With r2SCAN+rVV10, we obtain for ZnEt2 adsorbed on Mo(110), with half a layer of O in threefold hollows (2×1) (molecularly adsorbed at 0.89 per nm²) (remark: at best metastable, as a reacted form is lower in r2SCAN+rVV10) a shortest bond length between an Zn atom of the adsorbate and an Mo atom of the surface of 2.71 Å, a shortest bond length between an C atom of the adsorbate and an Mo atom of the surface of 2.56 Å, a largest adsorption-induced change in Zn-C bond length of 0.127 Å, a largest adsorption-induced change in C-H bond length of 0.021 Å and a maximum adsorption-induced C–C bond length change of -0.015 Å.
Calculations on ZnEt2 adsorbed on bare β-Mo2N(001) (molecularly adsorbed at 0.69 per nm²) with vdW-DF2 (remark: the surface is metastable, as it has a lower form; at best metastable, as a reacted form is lower in r2SCAN+rVV10) yield a shortest bond length between an Zn atom of the adsorbate and an Mo atom of the surface of 2.73 Å.